{"compound": "rhombohedral Ga4PAs3", "space_group": "R3m, rhombohedral", "system": "biaxially strained by +1% in the (0001) plane", "method": "PBE", "strain normal to the (0001) plane [%]": -0.408}
{"compound": "rhombohedral Hf2Ta3C5", "space_group": "R-3m, rhombohedral", "system": "biaxially strained by -2% in the (0001) plane", "method": "PBEsol", "strain normal to the (0001) plane [%]": 1.303}
{"compound": "rhombohedral MgZn4O5", "space_group": "R3m, rhombohedral", "system": "biaxially strained by -2.25% in the (0001) plane", "method": "PBE", "strain normal to the (0001) plane [%]": 1.732}
{"compound": "trigonal BeZnSeTe", "space_group": "P3m1, trigonal", "system": "biaxially strained by -0.75% in the (0001) plane", "method": "PBE", "strain normal to the (0001) plane [%]": 0.307}
{"compound": "2H-SnS2", "space_group": "P-3m1, trigonal", "system": "biaxially strained by +0.8% in the (0001) plane", "method": "PBE+D3(BJ)", "strain normal to the (0001) plane [%]": -0.756}
{"compound": "rhombohedral CaSrNF", "space_group": "R3m, rhombohedral", "system": "biaxially strained by -0.5% in the (0001) plane", "method": "PBEsol", "strain normal to the (0001) plane [%]": 0.339}
{"compound": "rhombohedral Li2NbBiO6", "space_group": "R3, rhombohedral", "system": "biaxially strained by +1.2% in the (0001) plane", "method": "PBEsol", "strain normal to the (0001) plane [%]": -0.160}
{"compound": "hexagonal MnB2", "space_group": "P6/mmm, hexagonal", "system": "biaxially strained by +1.5% in the (0001) plane", "method": "PBEsol", "strain normal to the (0001) plane [%]": -1.143}